Computed values

When missing O atom near the interface of a SiO2 film on GaN(1-100) (0.7 Å into the amorphous SiO2 from interface 1, total charge 0, reaction: the O vacancy + H2 → 2 H on its cations) is calculated with hybrid DFT (HSE06) (remark: one path at one site in one model; an end point may not be fully relaxed; not checked against measurements), the TS energy referenced to the separated reactants, neutral site and gas-phase H2 is 2.08 eV.